Relaxed structures from a DFT study of interstitial N at the C core of the Lomer edge dislocation in SiC (F-43m)

They can include metastable forms and reference structures, such as a clean host or a free molecule. Learned potentials proposed many of the starting structures, and made any amorphous part.

The defect in the dipole's cell (C280NSi280, charge +1), relaxed in r2SCAN:
561
Lattice="15.3561 -15.482 -1.5404 15.3562 15.482 1.5401 0 0 12.3218" pbc="T T T"
Si 15.329 -13.812 0
C 16.98 -12.719 0
C 13.93 -12.643 -0.001
Si 15.76 -9.385 0.006
Si 18.833 -9.438 0.003
Si 12.749 -9.309 0.007
Si 9.731 -9.216 -0.001
C 20.433 -8.35 0.003
C 14.284 -8.258 0.005
C 17.32 -8.297 0.005
C 8.188 -8.208 -0.002
C 11.269 -8.214 0.001
Si 6.648 -5.167 0.002
Si 9.722 -5.166 0.002
Si 12.728 -5.074 0.002
Si 15.722 -4.989 0.003
Si 18.804 -4.954 0.005
Si 21.943 -4.894 0.01
Si 25.113 -4.88 0.002
C 8.185 -4.181 0.002
C 5.178 -4.064 0.002
C 11.191 -4.063 0.002
C 14.155 -3.908 0.002
C 17.201 -3.862 0.003
C 20.317 -3.801 0.008
C 26.751 -3.788 0.002
C 23.51 -3.713 0.015
Si 7.038 -1.042 0.001
Si 9.335 -1.042 0.001
Si 4.185 -0.677 0.001
Si 12.188 -0.678 0.001
Si 1.139 -0.577 0
Si 15.234 -0.583 0.001
Si 18.332 -0.518 0.001
Si 28.75 -0.5 -0.006
Si 21.519 -0.37 -0.001
Si 25.54 -0.375 -0.01
C 15.076 -14.899 1.541
Si 14.085 -11.558 1.541
Si 17.132 -11.627 1.541
C 18.765 -10.558 1.541
C 15.672 -10.484 1.541
C 12.684 -10.372 1.541
Si 8.187 -7.193 1.541
Si 11.269 -7.19 1.541
Si 14.289 -7.19 1.542
Si 17.326 -7.188 1.543
Si 20.43 -7.206 1.544
Si 23.54 -7.206 1.542
C 6.641 -6.186 1.541
C 9.73 -6.184 1.541
C 12.773 -6.122 1.542
C 15.786 -6.079 1.542
C 18.863 -6.074 1.544
C 21.98 -6.04 1.546
Si 8.186 -3.177 1.541
Si 5.251 -3.02 1.541
Si 11.12 -3.019 1.541
Si 14.033 -2.822 1.541
Si 17.085 -2.759 1.541
Si 20.24 -2.669 1.542
Si 26.839 -2.662 1.54
Si 23.529 -2.54 1.541
C 6.77 -2.051 1.541
C 9.601 -2.051 1.541
C 3.933 -1.759 1.541
C 12.439 -1.759 1.541
C 15.456 -1.67 1.541
C 18.548 -1.611 1.541
C 28.534 -1.597 1.536
C 21.76 -1.48 1.539
C 25.324 -1.475 1.537
Si 6.24 1.436 1.541
Si 10.136 1.436 1.541
Si 3.058 1.601 1.541
Si 13.319 1.599 1.541
Si 16.406 1.662 1.542
Si 19.427 1.755 1.542
Si 27.666 1.768 1.529
Si 22.254 2.076 1.542
Si 24.843 2.08 1.544
C 8.189 2.411 1.541
C 4.787 2.658 1.541
C 11.59 2.657 1.541
C 14.755 2.759 1.541
C 17.808 2.828 1.541
C 20.7 3.038 1.54
C 26.395 3.048 1.539
C 23.548 3.308 1.536
Si 6.623 5.948 1.542
Si 9.752 5.949 1.542
Si 12.899 6.043 1.541
Si 15.978 6.087 1.542
Si 18.989 6.16 1.542
Si 22.005 6.26 1.538
C 8.186 7.116 1.542
C 11.297 7.136 1.541
C 14.414 7.182 1.541
C 17.452 7.217 1.541
C 20.464 7.261 1.538
Si 18.997 10.406 1.542
Si 12.913 10.538 1.541
Si 15.998 10.502 1.537
C 14.512 11.639 1.533
C 17.569 11.575 1.541
Si 15.329 -13.812 3.081
C 16.98 -12.719 3.081
C 13.93 -12.643 3.083
Si 15.76 -9.386 3.076
Si 18.833 -9.44 3.08
Si 12.749 -9.309 3.075
Si 9.731 -9.217 3.083
C 20.432 -8.353 3.08
C 14.284 -8.259 3.078
C 17.32 -8.299 3.078
C 8.188 -8.209 3.084
C 11.269 -8.214 3.082
Si 6.649 -5.167 3.081
Si 9.723 -5.165 3.081
Si 12.731 -5.073 3.081
Si 15.727 -4.987 3.081
Si 18.814 -4.948 3.081
Si 21.958 -4.881 3.081
Si 25.121 -4.874 3.081
C 8.185 -4.181 3.081
C 5.179 -4.063 3.081
C 11.193 -4.062 3.081
C 14.159 -3.907 3.081
C 17.209 -3.858 3.081
C 20.332 -3.789 3.081
C 26.75 -3.783 3.081
C 23.539 -3.688 3.081
Si 7.037 -1.042 3.081
Si 9.335 -1.041 3.081
Si 4.182 -0.677 3.081
Si 12.192 -0.678 3.081
Si 1.134 -0.578 3.081
Si 15.241 -0.583 3.081
Si 18.343 -0.517 3.081
Si 28.744 -0.507 3.081
Si 21.54 -0.369 3.081
Si 25.548 -0.366 3.081
C 5.901 0.377 3.081
C 10.474 0.377 3.081
C 2.805 0.518 3.081
C 13.57 0.515 3.081
C 16.657 0.576 3.081
C 19.754 0.67 3.081
C 27.336 0.68 3.081
C 22.728 1.059 3.081
C 24.366 1.061 3.081
Si 8.188 3.58 3.081
Si 4.913 3.763 3.081
Si 11.464 3.763 3.081
Si 14.601 3.852 3.081
Si 17.65 3.917 3.081
Si 20.605 4.092 3.081
Si 26.488 4.1 3.081
Si 23.547 4.277 3.081
C 6.599 4.786 3.081
C 9.778 4.788 3.081
C 12.967 4.925 3.081
C 16.062 4.993 3.081
C 19.051 5.102 3.081
C 22.016 5.255 3.081
C 25.076 5.259 3.081
Si 11.296 8.283 3.081
Si 14.405 8.293 3.081
Si 17.441 8.288 3.08
Si 20.461 8.285 3.081
C 12.864 9.414 3.081
C 15.941 9.406 3.079
C 18.956 9.357 3.081
C 9.74 9.453 3.082
Si 14.64 12.734 3.079
Si 17.694 12.662 3.081
C 16.273 13.817 3.08
C 15.085 -14.893 4.626
Si 17.146 -11.621 4.618
Si 14.115 -11.535 4.609
C 18.773 -10.555 4.62
C 15.692 -10.471 4.614
C 12.704 -10.358 4.613
Si 8.187 -7.189 4.622
Si 11.272 -7.188 4.62
Si 14.29 -7.192 4.618
Si 17.326 -7.19 4.618
Si 20.431 -7.206 4.618
Si 23.541 -7.206 4.62
C 6.641 -6.184 4.621
C 9.732 -6.182 4.621
C 12.776 -6.121 4.62
C 15.787 -6.081 4.619
C 18.863 -6.075 4.618
C 21.98 -6.04 4.616
Si 8.186 -3.177 4.621
Si 5.251 -3.02 4.621
Si 11.12 -3.019 4.621
Si 14.033 -2.822 4.621
Si 17.085 -2.759 4.621
Si 20.24 -2.669 4.621
Si 26.839 -2.662 4.622
Si 23.529 -2.54 4.621
C 6.771 -2.051 4.621
C 9.601 -2.051 4.621
C 3.933 -1.759 4.622
C 12.44 -1.759 4.621
C 15.456 -1.67 4.621
C 18.548 -1.611 4.622
C 28.534 -1.597 4.627
C 21.759 -1.48 4.623
C 25.324 -1.475 4.625
Si 6.24 1.436 4.621
Si 10.136 1.436 4.621
Si 3.058 1.601 4.621
Si 13.319 1.599 4.621
Si 16.406 1.662 4.621
Si 19.427 1.755 4.62
Si 27.666 1.768 4.633
Si 22.254 2.076 4.62
Si 24.843 2.08 4.619
C 8.189 2.411 4.621
C 4.787 2.658 4.622
C 11.59 2.657 4.621
C 14.755 2.759 4.621
C 17.808 2.828 4.621
C 20.7 3.038 4.622
C 26.395 3.048 4.623
C 23.548 3.308 4.626
Si 6.624 5.948 4.621
Si 9.752 5.949 4.621
Si 12.9 6.043 4.621
Si 15.978 6.087 4.621
Si 18.989 6.16 4.62
Si 22.005 6.26 4.625
C 8.188 7.115 4.621
C 11.298 7.135 4.621
C 14.415 7.182 4.621
C 17.451 7.218 4.621
C 20.464 7.261 4.624
Si 18.997 10.407 4.621
Si 12.913 10.54 4.621
Si 16 10.499 4.621
C 14.517 11.632 4.621
C 17.569 11.576 4.621
C 13.995 -12.6 6.145
C 23.51 -3.714 6.148
Si 26.518 4.118 6.148
Si 15.371 -13.797 6.16
C 17.007 -12.71 6.16
Si 15.766 -9.383 6.157
Si 18.837 -9.437 6.16
Si 12.755 -9.307 6.157
Si 9.736 -9.208 6.162
C 14.288 -8.257 6.159
C 17.324 -8.296 6.159
C 20.435 -8.35 6.16
C 8.189 -8.205 6.162
C 11.275 -8.21 6.161
Si 6.648 -5.166 6.161
Si 9.723 -5.166 6.161
Si 12.73 -5.075 6.161
Si 15.722 -4.991 6.159
Si 18.804 -4.955 6.157
Si 21.943 -4.894 6.153
Si 25.113 -4.88 6.16
C 8.185 -4.181 6.161
C 5.178 -4.063 6.161
C 11.192 -4.063 6.161
C 14.156 -3.909 6.161
C 17.202 -3.863 6.159
C 20.317 -3.801 6.154
C 26.751 -3.788 6.16
Si 7.038 -1.043 6.161
Si 9.335 -1.042 6.162
Si 4.185 -0.677 6.162
Si 12.188 -0.678 6.161
Si 1.139 -0.577 6.163
Si 15.234 -0.583 6.162
Si 18.332 -0.518 6.162
Si 28.75 -0.5 6.168
Si 21.519 -0.37 6.163
Si 25.541 -0.375 6.172
C 5.904 0.378 6.162
C 10.472 0.377 6.162
C 2.811 0.52 6.163
C 13.566 0.516 6.162
C 16.65 0.577 6.162
C 19.744 0.672 6.163
C 27.349 0.694 6.211
C 22.726 1.058 6.176
C 24.373 1.064 6.18
Si 8.19 3.58 6.161
Si 4.919 3.765 6.161
Si 11.463 3.764 6.161
Si 14.598 3.853 6.16
Si 17.644 3.919 6.16
Si 20.597 4.095 6.157
Si 23.554 4.267 6.17
C 6.602 4.787 6.161
C 9.778 4.788 6.161
C 12.965 4.926 6.161
C 16.059 4.995 6.161
C 19.047 5.104 6.161
C 22.021 5.245 6.172
C 25.083 5.252 6.17
Si 11.296 8.283 6.161
Si 14.405 8.293 6.161
Si 17.441 8.288 6.162
Si 20.459 8.289 6.162
C 12.864 9.414 6.161
C 15.94 9.406 6.163
C 18.954 9.359 6.162
C 9.74 9.452 6.16
Si 14.64 12.734 6.164
Si 17.694 12.662 6.162
C 16.273 13.817 6.162
C 25.25 -1.577 7.643
C 15.154 -14.885 7.702
Si 17.154 -11.618 7.702
Si 14.125 -11.529 7.702
C 18.778 -10.552 7.702
C 15.699 -10.467 7.702
C 12.71 -10.356 7.702
Si 8.187 -7.188 7.702
Si 11.273 -7.188 7.702
Si 14.29 -7.192 7.701
Si 17.325 -7.19 7.701
Si 20.429 -7.205 7.701
Si 23.537 -7.206 7.701
C 6.64 -6.183 7.702
C 9.733 -6.182 7.702
C 12.776 -6.121 7.702
C 15.786 -6.081 7.701
C 18.861 -6.075 7.7
C 21.977 -6.038 7.7
Si 8.185 -3.178 7.702
Si 5.251 -3.021 7.701
Si 11.117 -3.02 7.701
Si 14.024 -2.825 7.701
Si 17.065 -2.766 7.699
Si 20.203 -2.688 7.691
Si 26.832 -2.675 7.701
Si 23.471 -2.584 7.68
C 6.77 -2.052 7.701
C 9.599 -2.052 7.701
C 3.935 -1.759 7.702
C 12.433 -1.759 7.702
C 15.442 -1.671 7.702
C 18.517 -1.616 7.701
C 28.521 -1.563 7.727
C 21.691 -1.493 7.696
Si 6.25 1.437 7.701
Si 10.132 1.436 7.702
Si 3.078 1.605 7.701
Si 13.31 1.6 7.701
Si 16.389 1.665 7.701
Si 19.396 1.756 7.699
Si 27.775 1.829 7.718
Si 22.23 2.101 7.672
Si 24.943 2.124 7.651
C 8.191 2.411 7.701
C 4.799 2.66 7.702
C 11.586 2.658 7.702
C 14.746 2.761 7.701
C 17.793 2.832 7.701
C 20.681 3.041 7.701
C 26.47 3.08 7.697
C 23.574 3.271 7.735
Si 6.625 5.949 7.701
Si 9.752 5.95 7.701
Si 12.899 6.044 7.702
Si 15.977 6.087 7.701
Si 18.988 6.161 7.702
Si 22.004 6.266 7.704
C 8.187 7.116 7.701
C 11.297 7.136 7.702
C 14.414 7.182 7.702
C 17.451 7.217 7.702
C 20.462 7.264 7.703
Si 18.996 10.407 7.701
Si 12.913 10.538 7.702
Si 15.997 10.502 7.705
C 14.512 11.64 7.71
C 17.569 11.576 7.702
Si 15.371 -13.796 9.244
C 17.007 -12.71 9.243
Si 15.766 -9.383 9.246
Si 18.837 -9.437 9.243
Si 12.755 -9.307 9.246
Si 9.736 -9.208 9.242
C 14.288 -8.257 9.244
C 17.323 -8.296 9.244
C 20.434 -8.35 9.243
C 8.189 -8.205 9.242
C 11.275 -8.21 9.243
Si 6.648 -5.166 9.242
Si 9.722 -5.166 9.242
Si 12.728 -5.075 9.243
Si 15.72 -4.991 9.243
Si 18.8 -4.955 9.242
Si 21.937 -4.892 9.242
Si 25.107 -4.882 9.242
C 8.185 -4.181 9.242
C 5.178 -4.063 9.242
C 11.191 -4.063 9.242
C 14.153 -3.908 9.242
C 17.197 -3.863 9.242
C 20.31 -3.798 9.242
C 26.742 -3.787 9.242
C 23.507 -3.703 9.242
Si 7.041 -1.045 9.242
Si 9.333 -1.044 9.242
Si 4.2 -0.677 9.242
Si 12.177 -0.678 9.242
Si 25.086 -0.7 9.242
Si 1.18 -0.574 9.242
Si 15.204 -0.584 9.242
Si 18.246 -0.525 9.242
Si 21.273 -0.43 9.242
Si 28.816 -0.435 9.242
C 5.914 0.379 9.242
C 10.465 0.378 9.242
C 2.837 0.523 9.242
C 13.549 0.517 9.242
C 23.664 0.458 9.242
C 16.604 0.579 9.242
C 19.618 0.663 9.242
N 27.754 0.936 9.242
C 22.385 1.008 9.242
C 24.914 1.114 9.242
Si 8.191 3.581 9.242
Si 4.923 3.766 9.242
Si 11.462 3.764 9.242
Si 14.596 3.854 9.242
Si 17.643 3.92 9.242
Si 20.6 4.098 9.242
Si 26.518 4.131 9.242
Si 23.561 4.284 9.242
C 6.604 4.789 9.242
C 9.777 4.788 9.242
C 12.964 4.926 9.242
C 16.058 4.995 9.242
C 19.048 5.104 9.242
C 22.021 5.25 9.242
C 25.087 5.265 9.242
Si 11.294 8.282 9.242
Si 14.404 8.292 9.242
Si 17.441 8.287 9.242
Si 20.458 8.29 9.242
C 12.862 9.413 9.242
C 15.94 9.404 9.243
C 18.953 9.359 9.242
C 9.736 9.452 9.242
Si 17.696 12.661 9.242
C 16.277 13.819 9.244
C 13.995 -12.6 9.258
Si 14.635 12.746 9.253
C 23.574 3.271 10.75
C 15.085 -14.893 10.778
Si 17.146 -11.62 10.786
Si 14.115 -11.535 10.795
C 18.774 -10.554 10.784
C 15.692 -10.47 10.79
C 12.704 -10.358 10.791
Si 8.187 -7.189 10.782
Si 11.272 -7.188 10.784
Si 14.289 -7.192 10.785
Si 17.324 -7.19 10.785
Si 20.428 -7.205 10.784
Si 23.537 -7.206 10.783
C 6.64 -6.184 10.782
C 9.732 -6.182 10.783
C 12.775 -6.121 10.784
C 15.785 -6.081 10.784
C 18.86 -6.075 10.785
C 21.976 -6.038 10.785
Si 8.185 -3.178 10.783
Si 5.251 -3.021 10.783
Si 11.117 -3.02 10.783
Si 14.024 -2.825 10.783
Si 17.065 -2.766 10.785
Si 20.203 -2.688 10.793
Si 26.832 -2.675 10.782
Si 23.471 -2.584 10.804
C 6.77 -2.052 10.783
C 9.599 -2.052 10.783
C 3.935 -1.759 10.782
C 12.433 -1.759 10.782
C 15.442 -1.671 10.782
C 18.517 -1.616 10.783
C 25.25 -1.577 10.841
C 28.521 -1.563 10.757
C 21.691 -1.493 10.788
Si 6.25 1.437 10.783
Si 10.132 1.437 10.783
Si 3.078 1.605 10.783
Si 13.31 1.6 10.783
Si 16.389 1.665 10.784
Si 19.396 1.756 10.785
Si 27.775 1.829 10.766
Si 22.23 2.101 10.812
Si 24.943 2.125 10.833
C 8.19 2.411 10.783
C 4.798 2.66 10.783
C 11.586 2.658 10.783
C 14.746 2.761 10.783
C 17.793 2.832 10.783
C 20.681 3.041 10.783
C 26.47 3.08 10.788
Si 6.625 5.949 10.783
Si 9.751 5.95 10.783
Si 12.899 6.043 10.783
Si 15.977 6.087 10.783
Si 18.988 6.161 10.783
Si 22.004 6.266 10.78
C 8.186 7.116 10.783
C 11.296 7.135 10.783
C 14.414 7.181 10.783
C 17.451 7.217 10.782
C 20.462 7.264 10.781
Si 18.996 10.407 10.782
Si 12.911 10.537 10.782
Si 15.998 10.499 10.782
C 14.513 11.633 10.782
C 17.568 11.576 10.782
C 5.904 0.378 12.322
C 10.472 0.377 12.323
C 2.811 0.52 12.322
C 13.566 0.516 12.322
C 16.65 0.577 12.322
C 19.744 0.672 12.321
C 27.349 0.694 12.273
C 22.726 1.058 12.308
C 24.373 1.064 12.304
Si 8.19 3.581 12.324
Si 4.919 3.765 12.324
Si 11.462 3.764 12.323
Si 14.598 3.853 12.324
Si 17.644 3.919 12.325
Si 20.597 4.095 12.327
Si 26.518 4.118 12.336
Si 23.554 4.267 12.314
C 6.602 4.788 12.324
C 9.777 4.788 12.323
C 12.965 4.926 12.323
C 16.059 4.994 12.324
C 19.048 5.104 12.323
C 22.021 5.245 12.312
C 25.083 5.252 12.314
Si 11.294 8.282 12.323
Si 14.404 8.292 12.323
Si 17.441 8.287 12.323
Si 20.459 8.289 12.322
C 12.862 9.413 12.322
C 15.941 9.404 12.322
C 18.954 9.359 12.323
C 9.736 9.452 12.323
Si 14.635 12.746 12.312
Si 17.696 12.66 12.323
C 16.277 13.819 12.321
